Computed values

At the r2SCAN level, an O atom (bonded to 1 In, 1 Ga and 1 Zn; 2.82 Å from the defect) at interstitial H (charge +1; as a hydroxyl; nearest metals Zn at 2.4 Å, In at 2.6 Å, In at 2.7 Å, In at 2.8 Å and In at 3.4 Å) in a-InGaZnO (In:Ga:Zn = 3:1:1) (remark: not checked against measurements; a learned potential made the glass; without the cell's charged background, about 0.2 eV higher per unit of positive charge; with the core hole its sign may differ) shows an initial-state O 1s binding-energy shift (relative to its element's mean in the defect-free film) of -0.02 eV and an initial-state O 1s binding-energy shift (relative to the same atom without the defect) of -0.01 eV.